Calculated properties

compound & system & method & remark & result \\
\hline
densified amorphous SiO2 & reaction Si-O + H2O → Si-OH + H-O of one molecule with one Si-O bond, at one 1.62 Å bond picked as typical, with the attacked Si bonded to 4 O, and the leaving O to 2 Si at an angle of 137° to the bond & r2SCAN+rVV10 & barely checked against measurements; the glass is a bond-switching model; other bonds change too; probably about 0.2 eV too low, to judge by coupled cluster on molecules; includes the molecule's move from another atom, where it may react more easily; the attacked bond doesn't fully break & activation barrier ΔE‡ referenced to the molecule's most stable precursor state at the bond 1.99 eV \\
Si(100)-(2×1):Cl with one Cl on each dimer atom & etch step (*Si)2(*SiCl)Si• + IF5(g) → (*Si)2(*SiCl)SiF + IF4(g) (the dangling bond taking F from IF5), A = 1.18 nm² per surface cell & rev-vdW-DF2//r2SCAN+rVV10 & r2SCAN+rVV10 missed its lab check on barriers; semilocal DFT tends to lower or remove radicals' barriers & energy barrier from the adsorbed state -0.11 eV; energy of the TS referenced to the separated reactants -0.34 eV \\
Si(110) surface with all other surface sites capped by H & reaction Ge2H5* → GeH* + GeH4(g) (elimination from an adsorbed fragment; the group's GeH3 leaves with one of its own H atoms) at two bonded surface atoms (Ge-Ge2H5 and Ge-H), lateral cell area of 1.25 nm² & r2SCAN+rVV10 & not checked against measurements; the products lie above the transition state; the saddle covers only part of the step & barrier height 1.42 eV; overall activation energy, largest rise from any state to a later one, with desorption included 1.62 eV \\
bare Mo(110) & reaction Co(C5H5)(CO)* → Co(C5H5)* + CO* (further dissociation; following CoCp(CO)2 → Co(C5H5)(CO)* + CO*; the grafted Co is bonded to three Mo of the surface), 1.12 nm² cell & rev-vdW-DF2//r2SCAN+rVV10 & not checked against measurements; its electronic state is in doubt & barrier height 0.29 eV \\
amorphous Al$_{2}$O$_{3}$ film surface carrying 7.2 fluorine atoms per nm² & ligand transfer F* + Si(CH3)4 → CH3* + SiF(CH3)3, which hands CH3 to a top Al atom (originally bonded to 2 O and 2 F), A = 1.11 nm² per surface cell & HSE06-D3(BJ)//r2SCAN+rVV10 & r2SCAN+rVV10 missed its lab check on barriers; a higher saddle may lie on the way; one patch of a glass that a learned potential made; the surface is metastable, as it has a lower form & energy barrier from the adsorbed state 1.44 eV; energy of the TS referenced to the separated reactants 0.88 eV; activation energy of the reverse reaction, measured from the adsorbed products 1.06 eV; overall energy barrier, desorption included (largest energy rise from any state to any later state) 1.44 eV \\
amorphous HfO$_{2}$ with 6.7 OH per 100 Å² of surface & reaction C4H10N* + H* → BuNH2 at a full inhibitor layer of butylamine (bound by BuNH2 + OH* → C4H10N* + H2O; 4.2 per nm²), slab cell with a surface area of 1.19 nm² & rev-vdW-DF2//r2SCAN+rVV10 & r2SCAN+rVV10 missed its lab check on layers' densities and losses; one patch of a glass that a learned potential made & activation energy E$_{a}$ 0.66 eV; reaction energy to the adsorbed products 0.09 eV; reaction energy with products at infinite separation 0.91 eV; energy required to desorb the gaseous product 0.82 eV \\
β-Si$_{3}$N$_{4}$(0001) terminated with 6.0 NH$_{2}$ and 6.0 NH groups per nm² & reaction N-GaMe2* + NH3 → N-GaMe(NH2)* + CH4 (co-reactant's ligand exchange; following N-H* + GaMe3 → N-GaMe2* + CH4; the grafted Ga is bonded to one N and one NH2 of the surface), lateral cell area of 1.50 nm² & rev-vdW-DF2//r2SCAN+rVV10 & r2SCAN+rVV10 missed its lab check on barriers & energy barrier measured from the adsorbed state 1.56 eV; apparent barrier referenced to separated reactants 1.13 eV; reverse barrier from an intermediate 1.90 eV \\
hydroxylated anatase TiO$_{2}$(001) with 4.7 terminal OH/nm² & reaction O-H* + (O)2TiCl2* → (O)3TiCl* + HCl (later ligand exchange; following O-H* + TiCl4 → O-TiCl3* + HCl and then O-H* + O-TiCl3* → (O)2TiCl2* + HCl; the grafted Ti is bonded to two O of the surface), lateral cell area of 1.28 nm² & ωB97M-V//r2SCAN+rVV10 & r2SCAN+rVV10 missed its lab check on barriers; may be largely strain & barrier height 1.24 eV; reverse barrier from an intermediate 0.51 eV \\